Calculations on InGa4AlAs6 (indium gallium aluminum arsenide) [R3] with r2SCAN+D4 yield a formation energy per atom of -0.4 eV per atom.

With GGA-PBE, we obtain for ZrMoS8 (zirconium molybdenum sulfide) [P422] a formation energy per atom of -0.6 eV per atom.

Calculations on Al6PAs5 [Cm] with PET-MAD-S 1.6 (machine-learned potential) yield a formation energy per atom of -0.6 eV per atom.

With AM05, we obtain for ordered Zr0.5Hf0.5S2 [R-3m] (remark: doubtful: it includes the strain energy of another functional's geometry) a formation energy per atom of -1.2 eV per atom.

Calculations on Mg2SnO4 [Pbam] with GGA-PBE yield a formation energy per atom of -2.2 eV per atom.

Calculations on Ru3Mo2NiCu2 intermetallic [C222] with GGA-PBEsol yield a formation energy per atom of 0.1 eV per atom.

Calculations on a sheet of TiSnSe2Te2 with MS2 (remark: doubtful: it includes the strain energy of another functional's geometry) yield a formation energy per atom of -0.6 eV per atom.

With r²SCAN, we obtain for Ta3CN2 [R32] (remark: doubtful: it includes the strain energy of another functional's geometry) a formation energy per atom of -1.0 eV per atom.

Calculations on KBiZr2O6 [P4/mmm] with GGA-PBE yield a formation energy per atom of -2.5 eV per atom.

Calculations on MoSi2-type Hf2Cu [I4/mmm] with RPBE yield a formation energy per atom of -0.1 eV per atom.

With PET-OMat-S (machine-learned potential), we obtain for ordered Ga0.5Sc0.5N [P-6m2] a formation energy per atom of -1.0 eV per atom.

With GGA-PBE, we obtain for TiNbH4 (titanium niobium hydride) [R-3m] (remark: doubtful: it includes the strain energy of another functional's geometry) a formation energy per atom of -0.4 eV per atom.

Calculations on Zn5S2Se3 [I-4m2] with PET-OMat-S (machine-learned potential) yield a formation energy per atom of -0.7 eV per atom.

Calculations on Sc2Bi2AsCl [P3m1] with PBE+D3(BJ) yield a formation energy per atom of -0.6 eV per atom.

With PW91, we obtain for magnesium germanium nitride [P3m1] a formation energy per atom of -0.5 eV per atom.

Calculations on GeSiCSn [Pmm2] with LAK (remark: doubtful: it includes the strain energy of another functional's geometry) yield a formation energy per atom of 0.5 eV per atom.